DFT results

Ag2CdSnS4 (Pm) (start: HSE06) was studied in G₀W₀@HSE06, where its minimum direct G0W0 band gap (HSE06 starting point) equals 0.76 eV and its minimum direct gap minus fundamental gap (G0W0 on HSE06) equals 0.00 eV. Ta5Ga3 (I4/mcm, tetragonal) was studied in r2SCAN, where its lowest antisite pair formation energy equals 3.00 eV. The (103) surface of Ca3InP3 (Pnma) was studied in r2SCAN, where its E_surf equals 0.83 J m-2. CuTa3O8 (P21/c, monoclinic) was studied in r2SCAN, where its heat of formation equals -2.73 eV per atom. Within HSE06, Y3InO6 (R-3, rhombohedral) is found to have a minimum direct CB1–CB2 splitting near the CBM (HSE06, up to 5 eV) of 1.29 eV. Within HSE06, Ca3Sn2O7 (Cmc21) is found to have a magnetic moment per atom of 0.00 μB/atom. Within G₀W₀@r2SCAN, before the exciton, BaSeO3 (P21/m) is found to have a one-shot GW bandgap before subtracting the exciton binding energy of 6.55 eV. Within r2SCAN, BaRu3Sn6 (Cmcm, orthorhombic) is found to have a volumetric mass density of 8.00 g cm⁻³, an energy above the lowest-energy combination of other phases of -4 meV per atom, a cohesive energy of 4.36 eV per atom and an electronic DOS g(E_F) of 0.41 per eV per atom.